GdCuO2 in P63/mmc, -1% biaxial strain in the (0001) plane; HSE06 hybrid DFT; computed band gap 3.85 eV
trigonal Mg2CaSe3 in P-3m1, with the lattice vectors of CaMg2S3; RS-DDH; computed band gap 3.10 eV
tetragonal PtScMg in I4mm, with the lattice vectors of MgScNi; DFT (PBEsol); computed band gap 0.00 eV
tetragonal Sn2ZnMgAs4 in I-4, +2% biaxial strain parallel to (100); r2SCAN meta-GGA; computed band gap 0.42 eV